{"compound": "MgYNi2Si2", "space_group": "No. 164", "method": "SCAN", "density of states within about 0.2 eV of the Fermi level [states/eV per atom]": 0.460}
{"compound": "TiMoCN", "space_group": "Pmm2", "method": "r2SCAN+SOC", "density of states within about 0.2 eV of the Fermi level [states/eV per atom]": 0.628, "mean Fermi velocity [10⁵ m/s]": 2.524}
{"compound": "PtTe", "space_group": "No. 166", "system": "(0001) biaxial strain, ε = +1.6%", "method": "DFT (LDA)", "density of states within about 0.2 eV of the Fermi level [states/eV per atom]": 0.480, "mean Fermi velocity [10⁵ m/s]": 7.795}
{"compound": "BaSrMg", "space_group": "No. 74", "system": "at the lattice parameters of BaCaMg", "method": "DFT-r2SCAN", "density of states within about 0.2 eV of the Fermi level [states/eV per atom]": 1.354, "Drude plasma energy (mean over directions) [eV]": 2.570, "resistivity times mean free path, ρλ (mean over directions) [10⁻¹⁶ Ω m²]": 22.72}